DFT results

Task: estimate the r²SCAN result for Ti12Mo4N15 [Fmm2].
Answer: B0 306 GPa